Calculated properties

crystal & space group & case & method & remark & result \\
\hline
SrCa$_{2}$Ga$_{2}$ & P4/mbm & neutral strontium monovacancy, simulation box of 30 atoms & hybrid DFT (HSE06) & doubtful & density of states within about 0.4 eV of the Fermi level 0.509 states/eV per atom \\
Cu$_{3}$AgAl$_{3}$ & P1 & - & r2SCAN+SOC & - & density of states within about 0.4 eV of the Fermi level 0.263 states/eV per atom; energy of mixing from Ag4Al3 and Cu4Al3 in the R3 structure 27.69 meV/atom \\
Ni$_{7}$GaAs$_{2}$ & I4/mmm & phosphorus on the arsenic site, 1 in every 10 substituted & rev-vdW-DF2 & - & density of states within about 0.4 eV of the Fermi level 0.578 states/eV per atom \\
Sr2AuAl7 & P4mm & neutral Al vacancy (site 4 of 5), 40-atom cell & OFR2 & - & density of states within about 0.4 eV of the Fermi level 0.340 states/eV per atom \\
CaNi$_{2}$SiAs & I4mm & gallium on the arsenic site, 1 in every 5 substituted & DFT (PBEsol) & - & density of states within about 0.4 eV of the Fermi level 0.603 states/eV per atom \\
Co$_{5}$Pt$_{7}$ & Cm & - & DFT-LDA & - & density of states within about 0.4 eV of the Fermi level 1.202 states/eV per atom; spin polarisation near the Fermi level -40.79 %; largest spin moment on one atom 1.812 μB \\
Ta$_{2}$WRu & Fm$\bar{3}$m & neutral ruthenium antisite on the tungsten site, simulation box of 32 atoms & WC & - & density of states within about 0.4 eV of the Fermi level 0.527 states/eV per atom \\
TiZrSeTe$_{3}$ & P1 & - & optB88-vdW & - & density of states within about 0.4 eV of the Fermi level 0.389 states/eV per atom \\
Fe$_{4}$CoAl$_{2}$ & R$\bar{3}$m & lead on the aluminum site, 1 in every 8 substituted & SOGGA & - & density of states within about 0.4 eV of the Fermi level 0.881 states/eV per atom; spin polarisation near the Fermi level 0.42 %; net spin moment of the cell 32.71 μB; largest spin moment on one atom 2.201 μB \\
Pt2SeS2Te & P1 & - & rVV10 & - & density of states within about 0.4 eV of the Fermi level 0.279 states/eV per atom; energy of mixing from Pt2Se3Te and Pt2S3Te in the Cm structure 6.172 meV/atom \\
hexagonal GaTe & P6$_{3}$/mmc & carbon on the gallium site, 1 in every 16 substituted & HSE06+D3(BJ) & - & density of states within about 0.4 eV of the Fermi level 0.073 states/eV per atom \\
TiCoNiAl & F-43m & Pt substituting for Co, 1 in 8 & DFT (r2SCAN) & doubtful: the cells may be in different spin or electronic states, so their differences needn't come from the stated change & density of states within about 0.4 eV of the Fermi level 0.434 states/eV per atom \\
Sc$_{3}$Pt$_{2}$Al & C2/m & gallium on the aluminum site, 1 in every 6 substituted & hybrid DFT (HSE06) & - & density of states within about 0.4 eV of the Fermi level 0.475 states/eV per atom \\
Sc2Zn3In3 & Pmmm & Nb substituting for Sc, 12.5% Nb & DFT (PBEsol) & - & density of states within about 0.4 eV of the Fermi level 0.418 states/eV per atom \\
Sc$_{2}$Zr$_{2}$BiAs & I4mm & neutral zirconium antisite on the scandium site (9-fold site), simulation box of 30 atoms & DFT (PBEsol) & - & density of states within about 0.4 eV of the Fermi level 0.799 states/eV per atom \\
ScSnO2 & R-3m & neutral Sc vacancy, 28-atom cell & DFT-LDA & - & density of states within about 0.4 eV of the Fermi level 0.168 states/eV per atom \\
Mo$_{2}$CrMn$_{3}$ & R$\bar{3}$m & - & MS1 & - & density of states within about 0.4 eV of the Fermi level 1.157 states/eV per atom \\
Hf$_{7}$TaC$_{6}$N$_{2}$ & Cm & neutral tantalum antisite on the hafnium site (site 6 of 7), simulation box of 48 atoms & hybrid DFT (HSE06) & - & density of states within about 0.4 eV of the Fermi level 0.181 states/eV per atom \\
Ag$_{12}$InAl$_{3}$ & P4/mmm & - & TM & doubtful & density of states within about 0.4 eV of the Fermi level 0.324 states/eV per atom \\
Ta7NbN6 & C2/m & - & TM & - & density of states within about 0.4 eV of the Fermi level 0.339 states/eV per atom \\
NiAs-type NbS & - & antimony on the niobium site, 1 in every 24 substituted & hybrid DFT (HSE06) & - & density of states within about 0.4 eV of the Fermi level 0.493 states/eV per atom \\
CaLa5 & P4/mmm & Hf substituting for Ca, 1 in 4 & DFT (PBEsol) & - & density of states within about 0.4 eV of the Fermi level 1.490 states/eV per atom \\
Hf$_{2}$PbC & P6$_{3}$/mmc & nitrogen on the carbon site, 1 in every 8 substituted & hybrid DFT (HSE06) & - & density of states within about 0.4 eV of the Fermi level 0.329 states/eV per atom \\
Nb3Au2 & I4/mmm & - & r2SCAN+D3(BJ)-ATM+SOC & - & density of states within about 0.4 eV of the Fermi level 0.627 states/eV per atom \\